First-principles data

| crystal | symmetry | case | theory | mean ε_trans [%] |
|---|---|---|---|---|
| ZrW5N6 | P-31m | -0.5% uniaxial strain along [1-100] | PBE | 0.146 |
| Ta2TiC3 | P-3m1 | -1.2% uniaxial strain along [0001] | PBE | 0.291 |
| GaIn5N6 | P3m1 | -1.2% uniaxial strain along [0001] | PBEsol | 0.345 |
| MgCd3O4 | P3m1 | +0.5% uniaxial strain along [0001] | LDA | -0.228 |